## CdHf3N4 (Pm-3m)
DFT (PBEsol) results
volume per atom: 12 Å^3/atom

## HfZrTiS6 (P312)
DFT (LDA) results
volume per atom: 20 Å^3/atom

## Cu2SiSe3 (Imm2)
PET-OMat-S (machine-learned potential) results
volume per atom: 21 Å^3/atom

## Ba4ZnBi5 (C2/m)
DFT (r2SCAN) results
volume per atom: 38 Å^3/atom

## PdGaAl (F-43m)
DFT (PBEsol) results
volume per atom: 17 Å^3/atom

## Ti3ZnC2 (P63/mmc)
MS-B86bl results
volume per atom: 13 Å^3/atom

## SrPbWO6 (P312)
DFT (r2SCAN) results
volume per atom: 15 Å^3/atom

## HgZn3STe3 (R3m)
HISS results
volume per atom: 28 Å^3/atom